First-principles data

Task: estimate the DFT-LDA result for molybdenum incorporated on the zirconium sublattice in FeMnSi2Zr [I-4m2, #119] (1 out of 5) (remark: doubtful: it includes the strain energy of another functional's geometry).
Answer: substitution energy 2.8 eV

Q: What does r²SCAN give for a neutral mercury self-interstitial in Cd5Hg2Se7 [P1, #1] (28-atom supercell, referenced to the pure elements)?
A: The defect formation energy is 2.1 eV.

Task: estimate the r²SCAN result for yttrium incorporated on the calcium sublattice (16-fold site) in Ca3Ni7Si2 [C2/m, #12] (1 out of 9).
Answer: density of states within about 0.4 eV of the Fermi level 0.532 states/eV per atom

Task: estimate the optB86b-vdW result for Ge15Si [P1, #1].
Answer: theoretical gap between filled and empty levels 0.000 eV

Task: estimate the r²SCAN result for boron incorporated on the silicon sublattice (site 4 of 8) in GeSi4Sn [Pm, #6] (1 out of 16) (remark: doubtful).
Answer: substitution energy 0.8 eV

Task: estimate the HSE03 result for a (11-20) slab of Au3BaSi [R3m, #160] (film thickness 10.1 Å) (remark: doubtful: the cells may differ in a second way, such as a distortion that only some of them made, so their differences needn't come from the stated change).
Answer: work function 3.8 eV

Task: estimate the r²SCAN result for the (100) surface of Zr2AuAl2 [P4/mbm] (13.1 Å film).
Answer: mean distance to the nearest neighbour 2.678 Å, distance between the film's outermost nuclei 12.12 Å and shortest distance between two atoms 2.523 Å

Task: estimate the SCAN result for a neutral silver monovacancy in Ag4CaP2 [P42/mnm, #136] (28-atom supercell, referenced to the pure elements) (remark: doubtful: it includes the strain energy of another functional's geometry).
Answer: defect formation energy 0.4 eV

Q: What does PBE0 give for a neutral argon interstitial defect in I2La2Sn [P-3m1, #164] (35 atoms per supercell)?
A: The theoretical widest gap near the Fermi level is 1.242 eV and the theoretical gap between filled and empty levels is 1.242 eV.

Task: estimate the DFT-LDA result for a neutral copper monovacancy (next to 2 Au, 3 Cu and 5 Sn) in AuCu5Sn4 [P1, #1] (30 atoms per supercell).
Answer: density of states within about 0.4 eV of the Fermi level 0.335 states/eV per atom

Task: estimate the OFR2 result for Co4CuTi [F-43m, #216] (remark: doubtful).
Answer: density of states within about 0.4 eV of the Fermi level 1.068 states/eV per atom, spin polarisation near the Fermi level -55.54 % and largest spin moment on one atom 1.315 μB

Q: What does r²SCAN give for rhenium incorporated on the scandium sublattice in rock-salt SSc (1 out of 16) (remark: doubtful)?
A: The substitution energy is 5.0 eV.

Q: What does r²SCAN give for Cd substituting for In in Ag6InAl [R-3] (1 in 4)?
A: The substitution energy is 0.1 eV.

Task: estimate the GGA-PBEsol result for Mg4Sr5Zn [P4/mmm, #123].
Answer: density of states within about 0.4 eV of the Fermi level 0.846 states/eV per atom

Task: estimate the GGA-PBEsol result for Ba2FeO6Sr [I4/m, #87] (remark: doubtful: the cell is unstable against strain in DFT).
Answer: elastic constant C11 156.2 GPa, elastic constant C12 107.3 GPa, elastic constant C13 69.55 GPa, elastic constant C33 205.0 GPa and elastic constant C44 -19.54 GPa

Task: estimate the r²SCAN+SOC result for a (110) slab of Mo2V9 [C2/m, #12] (film thickness 7.9 Å).
Answer: work function 4.1 eV

Q: What does HSE give for a (001) slab of Co2Pt (~11 Å thick, outermost Co replaced by Fe)?
A: The density of states within about 0.2 eV of the Fermi level is 0.341 states/eV per atom and the largest spin moment on one atom is 3.439 μB.

Q: What does GGA-PBEsol give for platinum incorporated on the titanium sublattice in rock-salt NTi (1 out of 27)?
A: The density of states within about 0.4 eV of the Fermi level is 0.449 states/eV per atom.

Q: What does TASK give for the (010) surface of PtPdTe2Se2 [P21/c] (6.5 Å film)?
A: The electron affinity is 4.9 eV.

Q: What does N12 give for lead incorporated on the silver sublattice (4-fold site) in Ag3Ba2PdSb4 [P-4m2, #115] (1 out of 12)?
A: The density of states within about 0.4 eV of the Fermi level is 0.436 states/eV per atom.

Q: What does HSE give for the (001) surface of IrGaGe2 [Cmcm] (11.7 Å film) (remark: doubtful: it includes the strain energy of another functional's geometry)?
A: The surface energy is 0.9 J/m².

Task: estimate the r²SCAN result for CuGaOS [P21/c, #14] (remark: doubtful).
Answer: hole mass (harmonic mean over directions) 0.552 m_e

Task: estimate the r²SCAN+SOC result for a (110) slab of AgGaSc2 [P4/mmm, #123] (film thickness 7.0 Å).
Answer: surface energy 1.3 J/m²

Q: What does GGA-PBEsol give for the (010) surface of HgZn3STe3 [Amm2] (21.2 Å film)?
A: The theoretical band gap is 0.2 eV.

Task: estimate the DFT-LDA result for a (100) slab of Cu2Ga2Y [P4/nmm, #129] (film thickness 4.0 Å).
Answer: surface energy 1.5 J/m²

Q: What does r²SCAN give for Br6Hg2KNa [R-3, #148]?
A: The lattice constant a is 7.164 Å and the lattice constant c is 23.91 Å.

Task: estimate the MACE-MPA-0 (machine-learned potential) result for Ge2Pt [Fm-3m, #225].
Answer: bulk modulus 119 GPa

Task: estimate the GGA-PBEsol result for Nb4Sn2V [R-3m, #166].
Answer: net moment 0.1 μB per atom

Task: estimate the HSE result for Br6Rb2Ti [Fm-3m, #225].
Answer: volume 34 Å³ per atom

Q: What does GGA-PBEsol give for a neutral platinum monovacancy (next to 4 Cr and 8 Pt) in CrPt6Y [P4/mmm, #123] (32-atom supercell, referenced to the pure elements)?
A: The defect formation energy is 2.0 eV.

Q: What does GGA-PBEsol give for AlC2Mn4Sn [P-6m2, #187] (remark: not the ground state)?
A: The transverse speed of sound in a polycrystal is 3.540 km/s and the elastic Debye temperature is 520.2 K.

Task: estimate the optB86b-vdW result for platinum incorporated on the aluminum sublattice (6-fold site) in sillimanite (Al2O5Si) (1 out of 8) (remark: doubtful: it includes the strain energy of another functional's geometry).
Answer: substitution energy 8.7 eV